* α-quartz germanium(IV) oxide [P3$_1$21, trigonal], O-site N adjacent to Ge-site Y (NO–YGe), charge 0, spin 1, about C1 symmetry, nucleus: Ge with 3 O at 1.74 Å and 1 N at 1.87 Å, 1.87 Å from the atom with the most spin: r2SCAN on HSE06 geometries e²qQ/h of ⁷³Ge -13.8 MHz, Voronoi atomic spin population ρ -0.001 electrons